Crystal  System  Theory  Remark  e33 [C/m²]  e31 [C/m²]  e15 [C/m²]  Thin-film piezoelectric stress constant e31,f (clamped) [C/m²]
wurtzite AlN with Ca on 8.33% of the cation sites and Hf on 8.33% of the cation sites  (0001) film at -3% biaxial strain, one quasi-random Al40Ca4Hf4N48 cell, single domain  r²SCAN  not checked against measurements  1.01  -0.73  -0.57  -1.07